Simulation summary

r2SCAN+rVV10 gives ZrSnSe4 (P-3m1) (temperature: 300) a c-axis lattice thermal conductivity at 300 K from the Boltzmann transport equation with r2SCAN of 1.29 W/m-K and an isotope effect P = κ_pure/κ_nat − 1 on the lattice thermal conductivity at 300 K in vdW-corrected r2SCAN of 1.93 %.
r²SCAN predicts that Y2HgO4 (P-3m1) (temperature: 300) has a c-axis lattice thermal conductivity at 300 K from the Boltzmann transport equation with r2SCAN of 5.87 W/m-K.
r2SCAN+rVV10 predicts that chalcopyrite cadmium germanium arsenide (temperature: 300) has a c-axis lattice thermal conductivity at 300 K from the Boltzmann transport equation with r2SCAN of 7.03 W/m-K. Measurements on it find a thermal conductivity of 4.8 W/(m K) (chalcopyrite, 300 K).
r2SCAN+rVV10 gives Cd3ZnS4 (I-42m) (temperature: 300) a c-axis lattice thermal conductivity at 300 K from the Boltzmann transport equation with r2SCAN of 7.53 W/m-K.
r2SCAN+rVV10 gives Ag1 Al1 Cd1 Te3 (I-42d) (temperature: 300) a c-axis lattice thermal conductivity at 300 K from the Boltzmann transport equation with r2SCAN of 1.42 W/m-K.
r2SCAN+rVV10 predicts that Mo2TeSe3 (Pbcm) (temperature: 300) has a c-axis lattice thermal conductivity at 300 K from the Boltzmann transport equation with r2SCAN of 29.61 W/m-K.
r²SCAN predicts that O3 Sr1 Zn2 (Cmc21) (temperature: 300, grain: 20) has a c-axis lattice thermal conductivity at 300 K from the Boltzmann transport equation with r2SCAN of 5.29 W/m-K.
r²SCAN gives ordered Mg0.25Zn0.75O (Pmn21) (temperature: 300) a c-axis lattice thermal conductivity at 300 K from the Boltzmann transport equation with r2SCAN of 30.35 W/m-K.
r²SCAN gives F2 Na1 O2 V1 (P2/c) (temperature: 300) a c-axis lattice thermal conductivity at 300 K from the Boltzmann transport equation with r2SCAN of 2.77 W/m-K and a κL(isotopically pure)/κL(natural) − 1 (r2SCAN, 300 K) of 0.11 %.
r²SCAN gives Ag2 Ge1 Mg1 S4 (Pc) (temperature: 300) a c-axis lattice thermal conductivity at 300 K from the Boltzmann transport equation with r2SCAN of 0.59 W/m-K.
r²SCAN predicts that Cd1 Ga1 N1 O1 (Pmn21) (temperature: 300) has a c-axis lattice thermal conductivity at 300 K from the Boltzmann transport equation with r2SCAN of 22.25 W/m-K.
r2SCAN+rVV10 predicts that MgZn4Te5 (I-4) (temperature: 300) has a c-axis lattice thermal conductivity at 300 K from the Boltzmann transport equation with r2SCAN of 14.19 W/m-K.
r²SCAN predicts that Sr2Sc2O5 (Ima2) (temperature: 300) has a c-axis lattice thermal conductivity at 300 K from the Boltzmann transport equation with r2SCAN of 3.59 W/m-K.
r2SCAN+D4 predicts that Ge1 Sc1 Te4 (P-1) (temperature: 300) has a c-axis lattice thermal conductivity at 300 K from the Boltzmann transport equation with r2SCAN of 0.65 W/m-K.
r²SCAN predicts that Ba2Sc2O5 (Ima2) (temperature: 300) has a c-axis lattice thermal conductivity at 300 K from the Boltzmann transport equation with r2SCAN of 3.85 W/m-K.
r²SCAN predicts that Ge3 Mg2 O8 (P63mc) (temperature: 300) has a c-axis lattice thermal conductivity at 300 K from the Boltzmann transport equation with r2SCAN of 9.37 W/m-K.
r²SCAN gives La3 O6 Sc1 (Ia-3) (temperature: 300, grain: 20) a c-axis lattice thermal conductivity at 300 K from the Boltzmann transport equation with r2SCAN of 2.62 W/m-K.
r²SCAN gives ordered Mg0.4Cd0.6Se (Cmc21) (temperature: 300) a c-axis lattice thermal conductivity at 300 K from the Boltzmann transport equation with r2SCAN of 4.49 W/m-K.
r2SCAN+rVV10 gives Ge1 In2 Mg1 N4 (Pmn21) (temperature: 300) a c-axis lattice thermal conductivity at 300 K from the Boltzmann transport equation with r2SCAN of 44.24 W/m-K.
r²SCAN predicts that B3 magnesium telluride (temperature: 300) has a c-axis lattice thermal conductivity at 300 K from the Boltzmann transport equation with r2SCAN of 18.08 W/m-K.
r2SCAN+rVV10 gives P1 Sb1 Sn1 Zn1 (I212121) (temperature: 300) a c-axis lattice thermal conductivity at 300 K from the Boltzmann transport equation with r2SCAN of 10.86 W/m-K.
r²SCAN gives zinc pyrovanadate (P21/c) (temperature: 300, grain: 50) a c-axis lattice thermal conductivity at 300 K from the Boltzmann transport equation with r2SCAN of 2.83 W/m-K and a bulk-normalised phonon thermal conductivity κph/κph,bulk at grain size d = 50 nm and T = 300 K (r2SCAN) of 63.9 %.
r2SCAN+rVV10 predicts that ordered Mg0.5Hg0.5Se (I-42d) (temperature: 300) has a c-axis lattice thermal conductivity at 300 K from the Boltzmann transport equation with r2SCAN of 0.72 W/m-K.
r²SCAN predicts that CuHg2AlS4 (I-42m) (temperature: 300) has a c-axis lattice thermal conductivity at 300 K from the Boltzmann transport equation with r2SCAN of 0.59 W/m-K.